DFT results

Task: estimate the DFT (r2SCAN) result for the Σ93 (825)[11-2] symmetric tilt grain boundary in fcc Ir.
Answer: minimum Ir-Ir distance 2.48 angstrom